Crystal	Symmetry	System	Theory	Result
CSe2	P42/mnm	at 3 GPa, started as P41212	HSE06+D3	enthalpy relative to the P42/mnm phase 0.19 meV/atom
Zr3PO	R-3, No. 148	-	SevenNet-0 (machine-learned potential)	formation energy from the elements -1.5 eV per atom
Nb8Ru	I4/mmm, No. 139	+0.5% [100] uniaxial strain	SG4	D(E) averaged from about 0.2 eV below to about 0.2 eV above EF 1.009 states/eV per atom
Ca2Ga2O5	Ima2, No. 46	+1% equibiaxial strain in (001)	evGW0@r2SCAN	theoretical lowest direct band-gap energy E_dir 4.281 eV